DFT results

[SevenNet-l3i5+D3(BJ) (machine-learned potential)] Ca2CdI2Br4 (C2/m): atomic volume = 34 Å³ per atom
[MACE-MPA-0 (machine-learned potential)] ordered Mg₀.₆Zn₀.₄O (C2/m), ε_biax = +1.5% in the (010) plane: elastic strain energy = 4.439 meV atom⁻¹, mean biaxial stress (tension positive) = 4.720 GPa
[PBEsol] TlPS₂Se₂ (C2) (remark: doubtful): mean clamped-ion dielectric constant = 9.512, Tr(κL)/3 at 300 K = 0.975 W/m-K, κl,avg (300 K, no isotope scattering) = 0.982 W/m-K, n_avg (long-wavelength limit, mean over directions) = 3.084
[PBEsol] In₃Ge₂Bi₂ (C2/m) (remark: without LO-TO splitting): highest phonon wavenumber at q = 0 (without LO–TO splitting) = 201 cm⁻¹
[r2SCAN+D3(BJ)] GaIn₅Se₃S₃ (P3m1): effective mass of electrons = 0.16 m₀
[PET-OMat-S (machine-learned potential)] CuIr (P4mm): atomic volume = 13 Å³ per atom
[HSE06+BSE] ordered Sr₀.₅Ca₀.₅O (R3̄m), ε_biax = -4.5% in the (112̄0) plane: index of refraction at 589 nm (excitons included) = 2.037
[r2SCAN+rVV10] PbCaBa₂Se₄ (P2/m): E_f = -1.9 eV/atom
[PBEsol] In₂Ru (P4/mmm): E_f = -0.1 eV/atom
[HISS] Mo5PtAl2 (P-4m2): D(E) averaged from about 0.2 eV below to about 0.2 eV above EF = 0.508 states/eV per atom
[PET-OMat-S (machine-learned potential)] Al₃GaPAs₃ (Amm2): atomic volume = 23 Å³ per atom
[PBEsol] SnZrHf (I4mm): D(E) averaged from about 0.2 eV below to about 0.2 eV above EF = 0.573 states/eV per atom, average Fermi velocity = 2.995 10⁵ m/s, isotropic shear modulus μ (Hill approximation) = 50.05 GPa, Hill Young's modulus EH = 131.5 GPa, C11 = 151.4 GPa, C12 = 124.2 GPa